{"formula": "Ba2SrO3", "sg": "#71", "case": "La_Ba, under the most favorable growth conditions for the defect", "xc": "r2SCAN with HSE06 band edges", "remark": "further charges may be stable", "energy of defect formation with the Fermi level at the gap centre [eV]": -1.51}
{"formula": "Hf3O3N2", "sg": "Cm", "case": "N on O's site, site 2a at 0.17 0 0.87, in the growth that favours it most", "xc": "r2SCAN with HSE06 band edges", "remark": "further charges may be stable", "energy of defect formation with the Fermi level at the gap centre [eV]": 0.12}
{"formula": "ilmenite LiNbO3", "case": "F_O, under the most favorable growth conditions for the defect", "xc": "r2SCAN with HSE06 band edges", "energy of defect formation with the Fermi level at the gap centre [eV]": -0.51}
{"formula": "ordered Hf0.75Zr0.25O2", "sg": "#121", "case": "Ho_Zr, under the most favorable growth conditions for the defect", "xc": "r2SCAN with HSE06 band edges", "energy of defect formation with the Fermi level at the gap centre [eV]": -0.59}
{"formula": "double perovskite Ba2TmNbO6", "case": "Eu_Tm, under the most favorable growth conditions for the defect", "xc": "r2SCAN with HSE06 band edges", "energy of defect formation with the Fermi level at the gap centre [eV]": 0.15}
{"formula": "HfW2O8", "sg": "P213", "case": "Cl on O's site, site 4a at 0.48 0.48 0.48, in the growth that favours it most", "xc": "r2SCAN with HSE06 band edges", "remark": "further charges may be stable", "energy of defect formation with the Fermi level at the gap centre [eV]": -0.19}
{"formula": "NiAs-type BaO", "sg": "P63/mmc", "case": "La on Ba's site, in the growth that favours it most", "xc": "r2SCAN with HSE06 band edges", "remark": "further charges may be stable", "energy of defect formation with the Fermi level at the gap centre [eV]": -1.14}
{"formula": "Ba2Si3O8", "sg": "#14", "case": "Cl_O, 4e site at (0.23, 0.23, 0.48), most favorable growth conditions for the defect", "xc": "r2SCAN with HSE06 band edges", "energy of defect formation with the Fermi level at the gap centre [eV]": 0.98}
{"formula": "V2O3(SeO3)2", "sg": "#14", "case": "Mn_V, 4e site at (0.04, 0.17, 0.43), most favorable growth conditions for the defect", "xc": "r2SCAN+rVV10 with HSE06 band edges", "remark": "further charges may be stable", "energy of defect formation with the Fermi level at the gap centre [eV]": 2.01}
{"formula": "bixbyite In2O3", "case": "S_O, under the most favorable growth conditions for the defect", "xc": "r2SCAN with HSE06 band edges", "remark": "further charges may be stable", "energy of defect formation with the Fermi level at the gap centre [eV]": 1.18}
{"formula": "SrSnO3", "sg": "Imma", "case": "Sb on Sn's site, in the growth that favours it most", "xc": "r2SCAN with HSE06 band edges", "remark": "further charges may be stable; The perfect crystal gains by a distortion that a defect or a carrier set off in another calculation, so it is probably unstable at 0 K, and these numbers are for the undistorted form", "energy of defect formation with the Fermi level at the gap centre [eV]": -1.10}
{"formula": "BaY2O4", "sg": "#62", "case": "Ba_Y, Wyckoff 4c, x = 0.07, y = 0.25, z = 0.39, in the chemical potential limit that most favors the defect", "xc": "r2SCAN with HSE06 band edges", "energy of defect formation with the Fermi level at the gap centre [eV]": 0.19}
{"formula": "ordered Hf0.25Ti0.75O2", "sg": "#2", "case": "Al_Ti, Wyckoff position 2i (0.23, 0.79, 0.52), at the chemical potential limit that most favours the defect", "xc": "r2SCAN with HSE06 band edges", "energy of defect formation with the Fermi level at the gap centre [eV]": 0.63}
{"formula": "scheelite-type ScVO4", "case": "Mo_V, under the most favorable growth conditions for the defect", "xc": "r2SCAN with HSE06 band edges", "energy of defect formation with the Fermi level at the gap centre [eV]": -0.73}
{"formula": "Bi12SiO20", "sg": "#197", "case": "Pb_Bi, under the most favorable growth conditions for the defect", "xc": "r2SCAN with HSE06 band edges", "remark": "further charges may be stable", "energy of defect formation with the Fermi level at the gap centre [eV]": 0.19}
{"formula": "cotunnite-type CaF2", "case": "Mg_Ca, under the most favorable growth conditions for the defect", "xc": "r2SCAN with HSE06 band edges", "remark": "further charges may be stable", "energy of defect formation with the Fermi level at the gap centre [eV]": 0.81}
{"formula": "hexagonal YInO3", "sg": "#185", "case": "In_Y, Wyckoff position 4b at (1/3, 2/3, 0.04), growth conditions that minimize the defect formation energy", "xc": "r2SCAN with HSE06 band edges", "energy of defect formation with the Fermi level at the gap centre [eV]": 0.58}
{"formula": "BaSi7P10", "sg": "#1", "case": "Gd_Ba, under the most favorable growth conditions for the defect", "xc": "r2SCAN with HSE06 band edges", "remark": "further charges may be stable", "energy of defect formation with the Fermi level at the gap centre [eV]": 0.97}
{"formula": "double perovskite La2ZnTiO6", "case": "vanadium-on-zinc substitution, under the most favorable growth conditions for the defect", "xc": "r2SCAN with HSE06 band edges", "remark": "further charges may be stable", "energy of defect formation with the Fermi level at the gap centre [eV]": -1.04}
{"formula": "Zr3N4", "sg": "#62", "case": "vanadium-on-zirconium substitution, Wyckoff 4c, x = 0.07, y = 0.25, z = 0.12, at equilibrium with the competing phases the host would decompose into", "xc": "r2SCAN with HSE06 band edges", "energy of defect formation with the Fermi level at the gap centre [eV]": 0.85}
{"formula": "open-framework Si (Si24)", "sg": "#63", "case": "As_Si, Wyckoff site 8f, x = 0, y = 0.24, z = 0.05, optimal growth conditions for forming this defect", "xc": "r2SCAN with HSE06 band edges", "remark": "further charges may be stable", "energy of defect formation with the Fermi level at the gap centre [eV]": 0.59}
{"formula": "α-Mg2V2O7", "sg": "#14", "case": "Si_V, 4e site at (0.19, 0.02, 0.81), most favorable growth conditions for the defect", "xc": "r2SCAN with HSE06 band edges", "remark": "further charges may be stable", "energy of defect formation with the Fermi level at the gap centre [eV]": 1.24}
{"formula": "Nb2O5", "sg": "#1", "case": "Mo_Nb, 1a (0.71, 0.47, 0.0), allowed μi giving the lowest defect ΔHf", "xc": "r2SCAN with HSE06 band edges", "remark": "further charges may be stable", "energy of defect formation with the Fermi level at the gap centre [eV]": -0.78}
{"formula": "CaLu2O4", "sg": "#62", "case": "Cl_O, Wyckoff 4c, x = 0.08, y = 0.25, z = 0.58, in the chemical potential limit that most favors the defect", "xc": "r2SCAN with HSE06 band edges", "remark": "further charges may be stable", "energy of defect formation with the Fermi level at the gap centre [eV]": 0.38}
{"formula": "Bi5O7(NO3)", "sg": "#14", "case": "Pb_Bi, Wyckoff position 4e at (0.3, 0.56, 0.41), chemical potentials fixed by the host's decomposition products", "xc": "r2SCAN with HSE06 band edges", "energy of defect formation with the Fermi level at the gap centre [eV]": 0.04}
{"formula": "alpha-B", "sg": "#166", "case": "B_i, under the most favorable growth conditions for the defect", "xc": "r2SCAN with HSE06 band edges", "remark": "further charges may be stable", "energy of defect formation with the Fermi level at the gap centre [eV]": 4.03}
{"formula": "AgNiSbS3", "sg": "#19", "case": "Mn_Ni, under the most favorable growth conditions for the defect", "xc": "r2SCAN with HSE06 band edges", "remark": "further charges may be stable", "energy of defect formation with the Fermi level at the gap centre [eV]": 0.61}
{"formula": "anatase (TiO2)", "case": "Ni_i, under the most favorable growth conditions for the defect", "xc": "r2SCAN with HSE06 band edges", "energy of defect formation with the Fermi level at the gap centre [eV]": -1.14}
{"formula": "Sr2GaNbO6", "sg": "#87", "case": "Ti_Nb, under the most favorable growth conditions for the defect", "xc": "r2SCAN with HSE06 band edges", "energy of defect formation with the Fermi level at the gap centre [eV]": -0.24}
{"formula": "Ca2Hf7O16", "sg": "#148", "case": "O_i, under the most favorable growth conditions for the defect", "xc": "r2SCAN with HSE06 band edges", "energy of defect formation with the Fermi level at the gap centre [eV]": -0.42}
{"formula": "AgBiF4", "sg": "P4/mmm", "case": "V on Bi's site, in the growth that favours it most", "xc": "r2SCAN with HSE06 band edges", "remark": "further charges may be stable", "energy of defect formation with the Fermi level at the gap centre [eV]": 1.13}
{"formula": "SiS2", "sg": "#14", "case": "Mn_Si, under the most favorable growth conditions for the defect", "xc": "r2SCAN+rVV10 with HSE06 band edges", "energy of defect formation with the Fermi level at the gap centre [eV]": 1.22}